DFT results

SiO2(101) (α-cristobalite, 4.9 single silanols/nm²), band of the Si-O stretch of O bonded to Ru and Si (one mode per cell) at the reacting site before the step O-Ru(C5H5)(CO)2* + H2O → O-Ru(OH)(CO)2* + CpH (earlier: RuCpEt(CO)2 binds at O-H and loses Et as C2H6), computational cell 1.6 nm² in area
functional: rev-vdW-DF2
remark: not checked against measurements
infrared intensity (per cell, field normal to the surface): 240 km/mol